Computed values

DFT-PBEsol run on Rb4Ca3CdCl12 [Im-3m], +0.75% uniaxial strain along [001] finished: electron effective mass = 0.45 m_e
PET-OMAD-S (machine-learned potential) run on Pb4IBr7 [Cm] finished: lowest Γ-point phonon frequency excluding acoustic modes (imaginary reported as negative) = 16.43 cm⁻¹
DFT-r2SCAN run on HfZrMo2Si2 [Pmc21, #26] finished: longest center-to-vertex distance in the Mo coordination polyhedron = 2.738 Å
DFT-PBEsol run on ordered Ge0.2Si0.8 [R3m, #160], biaxially strained by +1.5% in the (0001) plane finished: strain perpendicular to the (0001) plane = -0.619 %
DFT-PBE run on Si2N2O [Cmc21], +1.5% shear strain between [001] and [100] finished: strain energy = 0.504 meV per atom, τ_shear = 0.887 GPa
optB88-vdW run on MnFe2Pd3Ni6 [Pmm2], +1.6% biaxial strain in the (001) plane finished: electronic DOS in a window of about ±0.4 eV centered on the Fermi energy = 0.869 states/eV per atom, electron spin polarization in an energy window around EF = -44.98 %, largest single-site spin moment (m_max) = 3.498 Bohr magnetons
DFT-PBE run on Y2ScInN4 [R3m], +0.5% biaxial strain in the (11-20) plane finished: mean atomic volume = 13.6 Å³ per atom
DFT-PBEsol run on InAlSe3 [C2/m, #12] (remark: doubtful: the gap is so narrow that the bands may be crossed or inverted) finished: theoretical Eg (direct) = 0.071 eV
DFT (LDA) run on PbTiN2 [R-3m, #166], at p = 4 GPa finished: theoretical band gap = 0.00 eV
DFT-PBEsol run on SrCu4As2 [R-3m, #166] finished: theoretical band gap = 0.00 eV
PBE+D3+SOC run on t-Se, +2% [11-20] uniaxial strain (remark: doubtful: it relaxed to a cell whose proportions differ from the given one's by over 8%) finished: directional harmonic mean hole mass ⟨1/mh*⟩⁻¹ = 0.184 m_e, strain energy = 0.802 meV per atom, uniaxial stress (tension positive) = 0.490 GPa; vs experimental value: unstrained Se (trigonal, P3121): hole mass 1.4 m_e (density-of-states)
DFT-r2SCAN run on TiO2(B), -1% [010] uniaxial strain finished: strain energy = 1.024 meV per atom, uniaxial stress (tension positive) = -2.559 GPa
DFT-PBEsol run on CrMoO6 [P4/mmm], on the lattice of WMoO6 finished: net spin moment = 0.04 μB per atom
DFT-PBEsol run on TaNbC2 [C2/m], -0.8% uniaxial strain along [001] finished: theoretical band gap = 0.00 eV
DFT-PBEsol run on AuNiPdSn [P3m1], -3% biaxial strain in the (11-20) plane, other dimensions held finished: electronic DOS in a window of about ±0.2 eV centered on the Fermi energy = 0.471 states/eV per atom, mean biaxial stress (tension positive) = -9.781 GPa
DFT-r2SCAN run on CuInSnO4 [Pmc21, #26], at p = 2.5 GPa finished: longest center-to-vertex distance in the Cu coordination polyhedron = 2.256 Å, ΔV/V = -1.916 %
PBE+D3(BJ) run on PbBrI, freestanding sheet (remark: doubtful) finished: E_vac − E_CBM = 3.78 eV
DFT (LDA) run on Hf6FeTeS [P-6, #174] finished: electronic DOS in a window of about ±0.2 eV centered on the Fermi energy = 0.700 states/eV per atom
DFT-PBEsol run on Sr2BiNbO6 [Amm2] (remark: doubtful) finished: electron effective mass = 2.83 m_e
DFT-PBE run on ordered Mg0.5Zn0.5Se [P4/mmm, #123], +6.75% shear, axes [110] and [001] finished: avg. NN distance rNN = 2.721 Å, shortest Zn nearest-neighbour distance = 2.721 Å, longest center-to-vertex distance in the Zn coordination polyhedron = 2.725 Å
DFT-PBEsol run on MnCoPt6 [R-3m] finished: mean atomic volume = 14.6 Å³ per atom
DFT-PBE run on ordered Ga0.25Sc0.75N [P-43m, #215] (remark: without LO-TO splitting) finished: highest-frequency Γ mode without LO–TO splitting = 612 cm⁻¹
DFT-PBEsol run on ordered Ga0.25Al0.75N [P3m1, #156], biaxially strained by +3% in the (0001) plane finished: lowest Γ-point phonon frequency excluding acoustic modes (imaginary reported as negative) = 137.6 cm⁻¹, average electronic part of the relative permittivity = 4.963
DFT-PBE run on TiWCN [P3m1, #156], -2% [0001] uniaxial strain finished: net spin moment = 0.18 μB per atom